Calculated properties

Ga4B3As7 [R3m], +2% biaxial strain in the (0001) plane
functional: PET-OMAD-S+D3(BJ) (machine-learned potential)
E_strain: 7.752 meV per atom
mean in-plane stress σ∥ (positive = tensile): 3.361 GPa

tetragonal Al3Ni4W [#139], uniaxial [001] strain of +2%
functional: EAM (force field)
E_strain: 0.645 meV per atom
uniaxial normal stress (compression negative): 0.704 GPa

beta-tin, uniaxial [001] strain of -1.2%
functional: GFN1-xTB (tight binding)
E_strain: 2.707 meV per atom
uniaxial normal stress (compression negative): -3.645 GPa

tetragonal V4W3 [#139], +3.6% shear deformation between [110] and [001]
functional: PET-OMat-S (machine-learned potential)
E_strain: 2.335 meV per atom
shear stress σs: 1.470 GPa

hexagonal FTeY [#194], uniaxial [11-20] strain of +3.6%
functional: SevenNet-0 (machine-learned potential)
E_strain: 4.612 meV per atom
uniaxial normal stress (compression negative): 1.686 GPa

trigonal MgPbSnTe3 [#156], uniaxial [0001] strain of -3%
functional: DFT (LDA)
E_strain: 3.590 meV per atom
uniaxial normal stress (compression negative): -1.233 GPa

Sb4TeSe3Cl4 [P3m1], -1.6% biaxial strain in the (0001) plane
functional: MACE-MPA-0+D3(BJ) (machine-learned potential)
E_strain: 2.878 meV per atom
mean in-plane stress σ∥ (positive = tensile): -0.971 GPa

trigonal Pt3SSe5 [#157], uniaxial [11-20] strain of +1%
functional: vdW-DF3-opt1
E_strain: 0.661 meV per atom
uniaxial normal stress (compression negative): 1.234 GPa

monoclinic Co3O6Rb [#12], (010) in-plane biaxial strain of +2%, no out-of-plane cell relaxation
functional: SevenNet-l3i5 (machine-learned potential)
E_strain: 3.944 meV per atom
mean in-plane stress σ∥ (positive = tensile): 2.223 GPa

cubic cobalt [#213], -3% isotropic strain within the (110) plane
functional: DFT-PBEsol
remark: doubtful
E_strain: 26.05 meV per atom

monoclinic Pb3S2Sn3Te4 [#6], +1% strain along [100], no Poisson relaxation
functional: N12
E_strain: 0.382 meV per atom
uniaxial normal stress (compression negative): 0.524 GPa

trigonal Mg3Nb6O11 [#164], -0.75% isotropic strain within the (0001) plane
functional: DFT-r2SCAN
E_strain: 1.784 meV per atom
mean in-plane stress σ∥ (positive = tensile): -2.952 GPa